Computed values

Calculations on nitrogen incorporated on the carbon sublattice next to titanium incorporated on the silicon sublattice in 4H-CSi (4H polytype, charge 0, spin 1/2, on the hexagonal site of C and the quasi-cubic site of Si, about Cs symmetry, nucleus: Si with 4 C at 1.85 to 1.91 Å, 3.22 Å from the atom with the most spin) with HSE06 hybrid DFT (remark: the isotropic part lacks core polarization) yield a weakest principal silicon-29 hyperfine coupling of -37.7 MHz, a median-magnitude eigenvalue of A(²⁹Si) of -37.8 MHz and a largest-magnitude principal value of the ²⁹Si hyperfine tensor of -42.9 MHz.

With HSE06 hybrid DFT, we obtain for the vacancy next to interstitial lithium in diamond cubic Si (charge +1, spin 1, about C3v symmetry, nucleus: Si with 4 Si at 2.35 to 2.39 Å, 6.68 Å from the atom with the most spin, mean of 3 alike) (remark: the isotropic part lacks core polarization) a weakest principal silicon-29 hyperfine coupling of 1.94 MHz, a median-magnitude eigenvalue of A(²⁹Si) of 2.19 MHz and a largest-magnitude principal value of the ²⁹Si hyperfine tensor of 5.52 MHz.